First-principles data

Crystal  Space group  System  Functional  Remark  Result
PtPd3Te8  #12  point defect Pt_Pd^{0} (site 1 of 2), 36 atoms per supercell  r²SCAN  -  electronic density of states near the Fermi level (within about 0.4 eV) 0.420 states/eV per atom
Ca4SnP  #123  -  rev-vdW-DF2  -  electronic density of states near the Fermi level (within about 0.4 eV) 0.386 states/eV per atom
Ir8NbSn15  #216  -  r²SCAN  -  electronic density of states near the Fermi level (within about 0.4 eV) 0.375 states/eV per atom
MgSc2CSb  #10  point defect Cl_C, 1-in-6 replacement  OFR2  -  electronic density of states near the Fermi level (within about 0.4 eV) 0.615 states/eV per atom
Nb3WPt2Al6  #160  -  r²SCAN  -  electronic density of states near the Fermi level (within about 0.4 eV) 0.366 states/eV per atom; VRH shear modulus G 123.0 GPa; VRH Young's modulus 303.1 GPa; alloy formation enthalpy from the R-3m parent compounds W2PtAl3 and Nb2PtAl3 -17.92 meV/atom; Voigt-Reuss-Hill Poisson ratio ν_VRH 0.232; isotropic aggregate V_P 6.213 km s⁻¹
V2NbTa2C5  R-3m  neutral Nb-on-V antisite, 40-atom cell  GGA-PBEsol  doubtful: the cells may differ in a second way, such as a distortion that only some of them made, so their differences needn't come from the stated change  electronic density of states near the Fermi level (within about 0.4 eV) 0.400 states/eV per atom
Ti2PdNiSi4  #6  -  GGA-PBEsol  -  electronic density of states near the Fermi level (within about 0.4 eV) 0.434 states/eV per atom
AuGa  #62  point defect Zn_Ga, 1-in-16 replacement  r²SCAN+rVV10  -  electronic density of states near the Fermi level (within about 0.4 eV) 0.247 states/eV per atom
Ta5BGe3  #193  -  r²SCAN+D3(BJ)  -  electronic density of states near the Fermi level (within about 0.4 eV) 0.395 states/eV per atom
ScHf4N5  #166  point defect V_N^{0} (site 2 of 3), 30 atoms per supercell  r²SCAN+D3(BJ)-ATM+SOC  -  electronic density of states near the Fermi level (within about 0.4 eV) 0.275 states/eV per atom
SrCu  #62  point defect Hf_Sr (7-fold site), 1-in-16 replacement  GGA-PBEsol  -  electronic density of states near the Fermi level (within about 0.4 eV) 0.607 states/eV per atom
Sc2TeS  #160  point defect S_Te^{0}, 28 atoms per supercell  LAK  doubtful: the average over energy may be far from the value at the Fermi level itself, and can even change the other way  electronic density of states near the Fermi level (within about 0.4 eV) 0.389 states/eV per atom
Au4InBiSb2  I4/mmm  neutral Sb vacancy, 32-atom cell  r²SCAN+SOC  -  electronic density of states near the Fermi level (within about 0.4 eV) 0.441 states/eV per atom
Nb2WReSe8  #25  point defect Te_Se (site 3 of 4), 1-in-16 replacement  rVV10  doubtful: the cells may differ in a second way, such as a distortion that only some of them made, so their differences needn't come from the stated change  electronic density of states near the Fermi level (within about 0.4 eV) 0.488 states/eV per atom; total magnetic moment per cell 0.548 μ_B; max. atomic spin moment m_s 0.262 μ_B
ZrIrSn  #190  point defect Al_Sn, 1-in-12 replacement  optB88-vdW  -  electronic density of states near the Fermi level (within about 0.4 eV) 0.394 states/eV per atom
LaNi4B  #191  -  BEEF-vdW  -  electronic density of states near the Fermi level (within about 0.4 eV) 0.569 states/eV per atom
Au13Cu2  #2  point defect In_Au (site 6 of 7), 1-in-26 replacement  HSE06  -  electronic density of states near the Fermi level (within about 0.4 eV) 0.221 states/eV per atom
CuCo2Sn2  #51  -  LDA  -  electronic density of states near the Fermi level (within about 0.4 eV) 0.756 states/eV per atom; near-E_F spin polarization -3.34 %; max. atomic spin moment m_s 0.112 μ_B
Zr2Zn3Al3  #47  point defect Sc_Zr, 1-in-8 replacement  r²SCAN  -  electronic density of states near the Fermi level (within about 0.4 eV) 0.277 states/eV per atom
LaSn  P21/m  -  r²SCAN  -  electronic density of states near the Fermi level (within about 0.4 eV) 0.727 states/eV per atom; VRH shear modulus G 32.96 GPa; VRH Young's modulus 83.44 GPa; Voigt-Reuss-Hill Poisson ratio ν_VRH 0.266; isotropic aggregate V_P 3.949 km s⁻¹; polycrystalline transverse sound velocity 2.230 km s⁻¹
Sr2Ni3AuSb4  #21  point defect As_Sb (site 1 of 3), 1-in-12 replacement  r²SCAN+SOC  -  electronic density of states near the Fermi level (within about 0.4 eV) 0.484 states/eV per atom
D03 triiron silicide  -  point defect Ir_Si, 1-in-8 replacement  r²SCAN  -  electronic density of states near the Fermi level (within about 0.4 eV) 0.733 states/eV per atom; near-E_F spin polarization -43.27 %; total magnetic moment per cell 55.82 μ_B; max. atomic spin moment m_s 2.696 μ_B
Ba2Pt6GaAs  R-3m  neutral Ba interstitial, 30-atom cell  r²SCAN+SOC  -  electronic density of states near the Fermi level (within about 0.4 eV) 0.328 states/eV per atom
MgLa2Cu3Zn4  #115  point defect Cu_Zn^{0} (site 1 of 3), 40 atoms per supercell  LDA  -  electronic density of states near the Fermi level (within about 0.4 eV) 0.706 states/eV per atom
Pd2In3  #164  point defect Pt_Pd, 1-in-12 replacement  GGA-PBEsol  -  electronic density of states near the Fermi level (within about 0.4 eV) 0.276 states/eV per atom
Zr3Ta2AlC2  #156  point defect Cd_Al, 1-in-4 replacement  r²SCAN  -  electronic density of states near the Fermi level (within about 0.4 eV) 0.615 states/eV per atom
TaMo3S4Se4  -  2D sheet  LDA  -  electronic density of states near the Fermi level (within about 0.4 eV) 0.348 states/eV per atom
ScFe6Sn6  P6/mmm  -  r²SCAN  -  electronic density of states near the Fermi level (within about 0.4 eV) 0.470 states/eV per atom; near-E_F spin polarization -17.86 %; max. atomic spin moment m_s 2.680 μ_B
SrRhCoSi2  #119  -  r²SCAN  -  electronic density of states near the Fermi level (within about 0.4 eV) 0.387 states/eV per atom
PMCA copper zinc tin sulfide  -  -  GGA-PBEsol  -  electronic density of states near the Fermi level (within about 0.4 eV) 0.132 states/eV per atom
Ti3GaC  #65  point defect Ti_Ga^{0}, 30 atoms per supercell  HSE06  -  electronic density of states near the Fermi level (within about 0.4 eV) 0.468 states/eV per atom
BaY2S3  #164  point defect Ta_Y, 1-in-8 replacement  GGA-PBEsol  -  electronic density of states near the Fermi level (within about 0.4 eV) 0.390 states/eV per atom